At the transition-state theory on r2SCAN+rVV10 level, the reaction F* + HfCp(NMe2)3 → NMe2* + Hf(C5H5)F(NMe2)2 (HfCp(NMe2)3 = (cyclopentadienyl)tris(dimethylamido)hafnium) on amorphous HfO2 with 6.7 F per nm² (1.19 nm² cell, gas at 10 Pa) (remark: this method missed its lab check on sticking probabilities; one patch of a glass that a learned potential made; the saddle may be that of another motion; the slab has a lower form) shows a log10 of the net rate per site in s⁻¹, ignoring competing reactions (150 °C) of -0.8, a log10 of the net rate per site in s⁻¹, ignoring competing reactions (250 °C) of 3.5, a log10 of the net rate per site in s⁻¹, ignoring competing reactions (350 °C) of 4.0 and a log10 of the net rate per site in s⁻¹, ignoring competing reactions (450 °C) of 3.6.